According to r2SCAN on HSE06 geometries, a vacancy–Se defect pair (V_Si–Se_Si) in c-Si (charge +1, spin 1/2, about Cs symmetry, nucleus: Si with 3 Si at 2.36 to 2.48 Å, 3.68 Å from the atom with the most spin, mean of 2 alike) (remark: the isotropic part lacks core polarization) has an isotropic hyperfine interaction with the ²⁹Si nucleus of -43.1 MHz and a ²⁹Si anisotropic HFCC A_aniso (A∥ = A_iso + 2A_aniso) of -2.37 MHz.